Calculated properties

Cs3Ge2I4Br3 [Immm]; r²SCAN+rVV10; mean atomic volume 40 A^3/atom